DFT results

Compound & Symmetry & System & Method & Remark & Result \\
\hline
La$_{2}$AuZn & Fm$\bar{3}$m & - & r2SCAN & - & reflectivity at 450 nm 55 %; reflectivity at 550 nm 65 %; reflectivity at 633 nm 57 %; reflectivity at 650 nm 57 % \\
Sc$_{3}$TiSn$_{2}$C$_{2}$ & P3m1 & recoil-free γ-ray resonance absorption by tin-119 & r2SCAN & - & ⟨δ⟩ relative to CaSnO$_{3}$ or SnO$_{2}$ 2.18 mm/s \\
PtCu$_{2}$CsCl$_{8}$ & #148 & - & r2SCAN+U+rVV10 & - & average Bader volume of Cs 36.3 Å³; average Bader volume of Cu 13.4 Å³; average Bader volume of Pt 14.5 Å³; average Bader volume of Cl 27.1 Å³ \\
MnGaRhO$_{6}$ & P4$_{2}$nm & - & r2SCAN+U & - & elastic tensor component C$_{11}$ 279 GPa; elastic tensor component C$_{12}$ 211 GPa; elastic tensor component C$_{13}$ 157 GPa; elastic tensor component C$_{33}$ 482 GPa; elastic tensor component C$_{44}$ 126 GPa; elastic tensor component C$_{66}$ 208 GPa \\
BaIrAl2 & R-3m & - & r2SCAN & metallic, and in good metals electrons carry most of the heat & bulk/shear modulus ratio 2.04; longitudinal sound velocity v$_{L}$ 4.21 km/s; transverse elastic wave velocity v$_{t}$ 2.29 km/s; mean sound velocity v$_{m}$ 2.55 km/s; characteristic Debye temperature Θ 262 K; κ$_{ph}$,min 0.58 W/m·K \\
CoPaF$_{6}$ & R$\bar{3}$ & - & r2SCAN+U & - & density-of-states mass of conduction electrons 25 m_0; 300 K effective density of conduction-band states N$_{C}$ 3.2e+21 cm^-3; energy separation to the next conduction band of the same spin 0.61 eV; energy distance to the bottom of the conduction band of opposite spin 0.57 eV; hole DOS mass m$_{dh}$ 33 m_0; VB effective density of states at 300 K 4.8e+21 cm^-3 \\
Sc$_{3}$Ag & Immm & - & r2SCAN & - & ΔE$_{f}$ -0.10 eV/atom \\
IrAg$_{2}$Zn$_{8}$ & Immm & - & r2SCAN & - & density of states at the Fermi level 0.25 per eV per atom \\
PbBeF$_{4}$ & I4$_{1}$/amd & - & HSE06 & - & calculated min. direct gap 7.25 eV; bandgap calculated with spin–orbit coupling (SOC) 6.42 eV; calculated E$_{g}$^dir (with SOC) 6.57 eV \\
Sr$_{3}$InP & C2/m & - & r2SCAN+rVV10 & - & ΔE$_{f}$ -0.81 eV/atom \\
HfVB4 & Immm & - & r2SCAN & - & magnetisation μ$_{0M}$ 0.15 T; spin polarization of the density of states at the Fermi level 22 % \\
UAu$_{2}$Al$_{2}$ & P4/nmm & - & r2SCAN & - & mean atomic volume 19.9 Å^3/atom \\